r2SCAN predicts that Ba2In7Ge in P-4m2, no. 115 has an ε″ (interband, 0.5 eV) of 43, an ε″ (interband, 0.75 eV) of 32, an ε″ (interband, 1 eV) of 28, an ε″ (interband, 1.25 eV) of 29, an ε″ (interband, 1.5 eV) of 27 and an ε″ (interband, 2 eV) of 23.

r2SCAN+rVV10 gives SrRhBi2 in Cmcm an ε″ (interband, 3 eV) of 7.5 and an ε″ (interband, 5 eV) of 7.8.

r2SCAN gives MgCu4P3 in P4/mmm an ε″ (interband, 3 eV) of 14 and an ε″ (interband, 5 eV) of 11.

r2SCAN predicts that Ni5SiP in P4/mmm has an ε″ (interband, 0.5 eV) of 43, an ε″ (interband, 0.75 eV) of 29, an ε″ (interband, 1 eV) of 55, an ε″ (interband, 1.25 eV) of 48, an ε″ (interband, 1.5 eV) of 38 and an ε″ (interband, 2 eV) of 19.

r2SCAN+rVV10 gives Ba2La4Bi3N2 in I4/mmm an ε″ (interband, 3 eV) of 11 and an ε″ (interband, 5 eV) of 9.1.

r2SCAN predicts that Au2ZrGa in I4/mmm has an ε″ (interband, 3 eV) of 12 and an ε″ (interband, 5 eV) of 7.7.

r2SCAN gives Y3Ni2Ge3 in Cmcm, no. 63 an ε″ (interband, 3 eV) of 14 and an ε″ (interband, 5 eV) of 9.7.

r2SCAN gives ordered Hf2CTe0.5Se0.5 in P-6m2, no. 187 an ε″ (interband, 3 eV) of 8.4 and an ε″ (interband, 5 eV) of 10.

r2SCAN gives HfRhCuIn in F-43m, no. 216 an ε″ (interband, 0.5 eV) of 38, an ε″ (interband, 0.75 eV) of 11, an ε″ (interband, 1 eV) of 8.1, an ε″ (interband, 1.25 eV) of 48, an ε″ (interband, 1.5 eV) of 20 and an ε″ (interband, 2 eV) of 9.1.

r2SCAN gives Sc2Ru5AlSi2 in P4/mbm, no. 127 an ε″ (interband, 3 eV) of 17 and an ε″ (interband, 5 eV) of 9.3.

r2SCAN predicts that CaScAgSn in F-43m, no. 216 has an ε″ (interband, 0.5 eV) of 18, an ε″ (interband, 0.75 eV) of 20, an ε″ (interband, 1 eV) of 30, an ε″ (interband, 1.25 eV) of 25, an ε″ (interband, 1.5 eV) of 20 and an ε″ (interband, 2 eV) of 13.

r2SCAN predicts that milotaite (PdSbSe) has an ε″ (interband, 3 eV) of 20 and an ε″ (interband, 5 eV) of 6.3.

r2SCAN predicts that Mg2Rh4AlGe in P4/mmm has an ε″ (interband, 3 eV) of 11 and an ε″ (interband, 5 eV) of 5.3.

r2SCAN predicts that SrAuGa3 in I4mm, no. 107 has an ε″ (interband, 3 eV) of 13 and an ε″ (interband, 5 eV) of 5.2.

r2SCAN predicts that TaNbMoFe in F-43m has an ε″ (interband, 0.5 eV) of 58, an ε″ (interband, 0.75 eV) of 55, an ε″ (interband, 1 eV) of 57, an ε″ (interband, 1.25 eV) of 44, an ε″ (interband, 1.5 eV) of 40 and an ε″ (interband, 2 eV) of 49.

r2SCAN predicts that Pd3Cu2Zn4 in C2/m, no. 12 has an ε″ (interband, 0.5 eV) of 61, an ε″ (interband, 0.75 eV) of 22, an ε″ (interband, 1 eV) of 18, an ε″ (interband, 1.25 eV) of 20, an ε″ (interband, 1.5 eV) of 11 and an ε″ (interband, 2 eV) of 7.7.